First-principles data

PET-OMat-S (machine-learned potential) run on RhTi3 (space group Pm-3m, no. 221) (remark: without LO-TO splitting) finished: top zone-centre optical mode = 292 cm⁻¹
optB86b-vdW run on V8Rh (space group I4/mmm) finished: average DOS within approximately ±0.2 eV of the Fermi level = 1.159 states/eV per atom